gas-phase ligand exchange Ti(CH3)CpCl2 + Al(CH3)3 → Ti(CH3)2CpCl + Al(CH3)2Cl
functional: PW6B95-D3(BJ)//ωB97X-D3(BJ)
remark: not checked against measurements
ΔH_rxn at 298 K: 16.2 kJ/mol

the gas-phase ligand exchange Sc(Me-amd)Cp2 + AlCl3 → ScCp2Cl + Al(Me-amd)Cl2, Me-amd: N,N'-dimethylacetamidinate
functional: PW6B95-D3(BJ)//ωB97X-D3(BJ)
remark: not checked against measurements
ΔH_rxn at 298 K: -90.5 kJ/mol

gas-phase reaction Ga(CH₃O)₂F + CH₃OH → Ga(CH₃O)₃ + HF
functional: ωB97M-V//ωB97X-D3(BJ)
ΔH_rxn at 298 K: 29.5 kJ/mol
reaction free energy ΔG at 100 °C and 1 bar: 35.6 kJ/mol
reaction free energy ΔG at 200 °C and 1 bar: 37.8 kJ/mol
reaction free energy ΔG at 300 °C and 1 bar: 40.0 kJ/mol
reaction free energy ΔG at 400 °C and 1 bar: 42.1 kJ/mol

gas-phase reaction ScCl₃ + CH₃CH₂OH → Sc(CH₃CH₂O)Cl₂ + HCl
functional: PW6B95-D3(BJ)//ωB97X-D3(BJ)
remark: the same calculation in ωB97M-V missed its lab check on transition metals' reaction enthalpies
ΔH_rxn at 298 K: 9.8 kJ/mol

gas-phase ligand exchange WH2Cp2 + Al(N(CH3)2)3 → WH(N(CH3)2)Cp2 + AlH(N(CH3)2)2
functional: PW6B95-D3(BJ)//ωB97X-D3(BJ)
remark: not checked against measurements
ΔH_rxn at 298 K: 103.2 kJ/mol

the gas-phase protolysis WCl2F4 + HCl → WCl3F3 + HF
functional: PBE0-D3(BJ)//ωB97X-D3(BJ)
remark: the same calculation in ωB97M-V missed its lab check on transition metals' reaction enthalpies
ΔH_rxn at 298 K: 29.7 kJ/mol

metathesis reaction YCl₃ + Al(C₂H₅)₃ → Y(C₂H₅)Cl₂ + Al(C₂H₅)₂Cl in the gas phase
functional: PBE0-D3(BJ)//ωB97X-D3(BJ)
remark: not checked against measurements
ΔH_rxn at 298 K: 47.4 kJ/mol

bimolecular gas-phase addition step HI + VOCl₃ → V(OH)Cl₃I
functional: CCSD(T)//ωB97X-D3(BJ)
remark: not checked against measurements
ΔH_rxn at 298 K: 78.9 kJ/mol

metathesis reaction RuHCl₃ + AlH₃ → RuH₂Cl₂ + AlH₂Cl in the gas phase
functional: PW6B95-D3(BJ)//ωB97X-D3(BJ)
remark: not checked against measurements; a ground state's spin is unsure
ΔH_rxn at 298 K: -152.9 kJ/mol

gas-phase insertion Ru(CH3)Cp(CO)2 + SiF2 → Ru(SiF2CH3)Cp(CO)2
functional: PW6B95-D3(BJ)//ωB97X-D3(BJ)
remark: the same calculation in ωB97M-V missed its lab check on transition metals' reaction enthalpies
ΔH_rxn at 298 K: -290.8 kJ/mol

gas-phase protolysis Hf(N(CH₃)₂)4 + HCOOH → Hf(N(CH₃)₂)3(HCOO) + HN(CH₃)₂
functional: PBE0-D3(BJ)//ωB97X-D3(BJ)
remark: the same calculation in ωB97M-V missed its lab check on transition metals' reaction enthalpies
ΔH_rxn at 298 K: -100.1 kJ/mol

gas-phase reaction GaH₂(C₂H₅) + H₂ → GaH₃ + C₂H₆
functional: r2SCAN-D4//ωB97X-D3(BJ)
ΔH_rxn at 298 K: -27.4 kJ/mol

the gas-phase protolysis TiHCl3 + H2 → TiH2Cl2 + HCl
functional: ωB97M-V//ωB97X-D3(BJ)
remark: this method missed its lab check on transition metals' reaction enthalpies
ΔH_rxn at 298 K: 175.7 kJ/mol
reaction free energy ΔG at 100 °C and 1 bar: 164.5 kJ/mol
reaction free energy ΔG at 200 °C and 1 bar: 161.5 kJ/mol
reaction free energy ΔG at 300 °C and 1 bar: 158.6 kJ/mol
reaction free energy ΔG at 400 °C and 1 bar: 155.8 kJ/mol

gas-phase protolytic ligand exchange between NbF₅ and CH₃C(O)OH forming Nb(CH₃C(O)O)F₄ and HF
functional: PBE0-D3(BJ)//ωB97X-D3(BJ)
remark: the same calculation in ωB97M-V missed its lab check on transition metals' reaction enthalpies
ΔH_rxn at 298 K: -1.7 kJ/mol

the gas-phase reaction Hf(MeCp)2(CH3)2 + cyclo[NHSiH2NHSiH2] → Hf(NHSiH2NHSiH2CH3)(MeCp)2(CH3), second reactant: a molecular model of a silazane ring of two Si; surface modeled: silicon nitride
functional: PW6B95-D3(BJ)//ωB97X-D3(BJ)
remark: not checked against measurements; a structure keeps a stray imaginary mode
ΔH_rxn at 298 K: -155.5 kJ/mol

gas-phase reaction WOCl₄ + CH₃SH → WO(CH₃S)Cl₃ + HCl
functional: PBE0-D3(BJ)//ωB97X-D3(BJ)
remark: the same calculation in ωB97M-V missed its lab check on transition metals' reaction enthalpies
ΔH_rxn at 298 K: 5.1 kJ/mol